Computed values

compound  case  functional  remark  V_built-in (top-electrode minus bottom-electrode electron barrier, zero electric displacement) [V]
w-Al0.67Sc0.33N(0001) capacitor (Pt(111) electrodes, shorted, V = 0)  8 cation planes thick, ordered alloy with zigzag chains of the rarer cation, fcc Pt strained to fit the film, single domain, with 1/3 F added for each outermost cation at its top interface  RPBE on r2SCAN+rVV10 geometries  not checked against measurements; an interface reacted; such voltages were far off in lab checks, mostly with the wrong sign  -0.44
Mo/o-HfO2/Mo stack in short circuit ((001)-oriented Pca2_1 film, (110)-oriented metal)  8 cation planes thick, bcc Mo strained to fit the film, abrupt single-domain model, polarization counted from cubic fluorite, with 1/2 N added for each outermost cation at its top interface  RPBE on r2SCAN+rVV10 geometries  not checked against measurements; such voltages were far off in lab checks, mostly with the wrong sign  -0.21
a shorted capacitor of polar (Pca21) Hf0.5Zr0.5O2 (001) between Mo(110) electrodes  8 cation planes thick, ordered alloy, bcc Mo strained to fit the film, abrupt single-domain model, polarization counted from cubic fluorite, with W in place of the metal of the electrode's first plane at its top interface  LDA on r2SCAN+rVV10 geometries  not checked against measurements; such voltages were far off in lab checks, mostly with the wrong sign  0.16
a shorted capacitor of polar (Pca21) HfO2 (111) between Ru(0001) electrodes  6 cation planes thick, hcp Ru strained to fit the film, abrupt single-domain model, polarization counted from cubic fluorite, with 1/2 O removed and 1/2 F added for each outermost cation at its top interface  TASK on r2SCAN+rVV10 geometries  not checked against measurements; such voltages were far off in lab checks, mostly with the wrong sign  -0.17